the reaction cyclo[C(CH2CH3)(O)CHCHCHCH]* → cyclo[C(CH2CH3)(O)CCHCHCH]* + H* on Ru(10-15); r²SCAN+rVV10//rev-vdW-DF2 (remark: not checked against measurements); ΔEr (each adsorbed species calculated separately): -0.19 eV
AlCl2(ads) → AlCl(ads) + Cl(ads) on the Mo(111) surface; RPBE//rev-vdW-DF2 (remark: this method puts whole depositions too far uphill); ΔEr (each adsorbed species calculated separately): -0.21 eV